Within v2-sregTM, a nanosheet of ScInSnF₆ [P3, no. 143] (2-layer) (remark: doubtful) is found to have an ionisation energy of 7.37 eV.
BaPdO₃(101̄0) surface [P6₃mc, no. 186] (14.7 Å thick film) was studied in r2SCAN+D3(BJ), where its ionisation energy equals 3.98 eV.
A substitutional Na impurity at the vanadium site (Na_V) in α-vanadium pentoxide (1 out of 8) was studied in DFT-LDA (remark: doubtful: it includes the strain energy of another functional's geometry), where its substitution energy equals 8.85 eV.
Within MS-PBEl, a neutral Cu monovacancy (V_Cu) (next to 6 Al and 6 Cu) in Ag₂Cu₂Al₃ [R3m, no. 160] (relative to the pure elements, supercell of 28 atoms) (remark: doubtful: it includes the strain energy of another functional's geometry) is found to have a formation energy E_f of 0.96 eV.
Within SCAN+rVV10, silicon monotelluride [Cmc2₁, no. 36] is found to have a volume of 28.6 Å³ per atom.
A neutral Ru vacancy in Li4RuH6 [R-3c] (44-atom cell) was studied in r2SCAN meta-GGA, where its avg. 1NN radial relaxation around the defect (+ outward, − inward) equals 0.230 Å and its largest atomic shift in the host crystal equals 0.381 Å.
Within r2SCAN meta-GGA, Co₃Pd [P4/mmm, no. 123] is found to have a density of states within about 0.4 eV of the Fermi energy of 0.795 states/eV per atom, a spin polarization ratio near the Fermi energy of -64.84 % and a maximum spin magnetic moment on a single atom of 2.008 Bohr magnetons.
Nb₂MnSi₂(1 0 0) surface [P4/mbm, no. 127] (6.3 Å thick film) was studied in r2SCAN+rVV10 (remark: not the ground state), where its vacuum work function equals 4.12 eV.